With RPBE, we obtain for a single Cu adatom on a pseudomorphic Ni bilayer on Cu(100) (remark: not checked against measurements; the added element's arrangement is assumed) a lowest hopping diffusion barrier of 0.528 eV and an adatom–surface atom exchange barrier, E_ex of 0.913 eV.